the Bi1 Ca1 Cu1 (010) surface [Pnma] (9.2-Å-thick slab) was studied in r²SCAN, where its calculated min. direct gap equals 0.378 eV. Within HISS, the Co1 F6 Mg1 Sn1 (11-20) surface [P312] (5.3-Å-thick slab) is found to have a magnetic moment of 0.33 μB per atom. The (001) surface of ZrPtGa2 [Pnma] (4.9 Å film) was studied in r²SCAN, where its WF equals 4.46 eV. Within optB86b-vdW, Hf1 S1 Se3 Sn1 [P1] is found to have a calculated maximum bandgap in the neighbourhood of the Fermi energy of 0.218 eV and a calculated HOMO-LUMO gap of 0.218 eV. A C-on-Pb substitution in scrutinyite (PbO2) (on 1 of 8 sublattice sites) was studied in r²SCAN, where its ΔE_sub equals 3.22 eV. Within HSE06+D3, an atomically thin sheet of S3 Se1 Sn1 Zr1 [Pmn21] (3-layer-thick film) (remark: doubtful) is found to have an E_vac − E_VBM of 6.83 eV. The neutral Hf self-interstitial in ordered HfSnS2.5Se1.5 [P3m1] (48-atom host supercell, chemical potentials taken from the elemental phases) was studied in PET-OMat-S (machine-learned potential) (remark: doubtful: it includes the strain energy of another functional's geometry), where its defect formation energy equals -1.12 eV. Ga1 Ti1 Zn1 [P-6m2] was studied in PBEsol, where its lowest Γ-point phonon frequency excluding acoustic modes (imaginary reported as negative) equals 82.52 cm-1. the ordered In0.4Ga0.6As0.6Sb0.4 (100) surface [Imm2] (6.3-Å-thick slab) was studied in LDA, where its conduction band minimum below the vacuum level equals 4.65 eV. Within HSE06, the Ca1 P4 Sr2 (010) surface [Fdd2] (4.3-Å-thick slab) is found to have a mean NN distance of 2.550 Å, a slab thickness d between the centres of the outermost atoms of 2.728 Å and a shortest nearest-neighbor distance of 2.229 Å. Within vdW-DF-cx, cubic Laves phase ThOs2 is found to have a DOS near EF (about ±0.4 eV) of 0.977 states/eV per atom. A (001) film of Nb2W (about 10 Å thick) was studied in HSE06, where its calculated Eg equals 0.00 eV. Fe2 P2 U1 [P4/nmm] was studied in AM05 (remark: doubtful: the average over energy may be far from the value at the Fermi level itself, and can even change the other way), where its DOS near EF (about ±0.4 eV) equals 1.424 states/eV per atom. Within HSE06, the N1 Ti1 Zr1 (001) surface [C2/m] (9.9-Å-thick slab) is found to have a calculated Eg of 0.00 eV. La6AuIn2 [P-62m] was studied in MACE-MPA-0 (machine-learned potential), where its volume per atom equals 32.1 Å3/atom. Within r²SCAN+SOC, C1 Hf4 N5 Ti2 [P3m1] is found to have a DOS near EF (about ±0.4 eV) of 0.296 states/eV per atom. Within BEEF-vdW, O1 Zr2 [P-31m] (remark: doubtful: the average over energy may be far from the value at the Fermi level itself, and can even change the other way) is found to have a DOS near EF (about ±0.4 eV) of 0.517 states/eV per atom. Within rVV10, ordered Sr1.5Ca0.5SCl2 [Pm] (remark: doubtful) is found to have a CBM effective mass of 0.71 m_0. The (10-10) surface of Hf2CrB6 [P6/mmm] (4.6 Å film) was studied in PBEsol, where its surface formation energy equals 3.38 J m-2. A neutral N-site vacancy (site 3 of 4) in C1 N4 Nb4 Ta1 [I4mm] (50-atom host supercell, chemical potentials taken from the elemental phases) was studied in HSE06 (remark: doubtful: it includes the strain energy of another functional's geometry), where its defect formation energy equals 1.26 eV. A Si-on-Ga substitution in ordered Ga0.25Al0.75N [P21] (on 1 of 4 sublattice sites) was studied in r²SCAN, where its ΔE_sub equals 1.56 eV. The (10-10) surface of Hf2N [P-3m1] (13.9 Å film) was studied in SevenNet-0 (machine-learned potential), where its surface formation energy equals 2.00 J m-2. Within HSE06, a Cu-on-vanadium substitution in L12 VRh3 (on 1 of 8 sublattice sites) is found to have a ΔE_sub of 2.06 eV. CsInBr3 [P-1] was studied in HSE06, where its calculated Eg equals 3.68 eV. Mo1 Ta3 [Fm-3m] was studied in HSE06, where its calculated Eg equals 0.00 eV. Pt6 Rh2 Ru1 [C2/m] was studied in r²SCAN, where its DOS near EF (about ±0.2 eV) equals 1.527 states/eV per atom. An As-on-Ge substitution (next to 4 Pt) in Ge4 Ni1 Pt3 Ti4 [Amm2] (on 1 of 8 sublattice sites) was studied in SOGGA11 (remark: doubtful: it includes the strain energy of another functional's geometry), where its ΔE_sub equals 0.61 eV. Within optB86b-vdW, a Bi-on-Ga substitution in MAX-phase V2GaC (on 1 of 8 sublattice sites) (remark: doubtful: it includes the strain energy of another functional's geometry) is found to have a ΔE_sub of 1.90 eV. Within vdW-DF2, Ca2YAu3 [Cmmm] is found to have a DOS near EF (about ±0.4 eV) of 0.616 states/eV per atom. Within N12, Au1 Ge2 La1 Pd1 [P4/nmm] (remark: doubtful: it includes the strain energy of another functional's geometry) is found to have a ΔHf of -0.79 eV/atom. A neutral S antisite on the Te site (site 3 of 6) in ordered CdS0.125Se0.125Te0.75 [R3m] (48-atom host supercell, chemical potentials taken from the elemental phases) was studied in PBEsol, where its defect formation energy equals -0.42 eV. the Fe2 Mn1 Ni3 (101) surface [P4/mmm] (7.2-Å-thick slab) was studied in SCAN+rVV10, where its DOS near EF (about ±0.2 eV) equals 0.581 states/eV per atom, its spin polarization near EF equals -45.39 % and its largest local spin magnetic moment μ_spin equals 3.775 μ_B.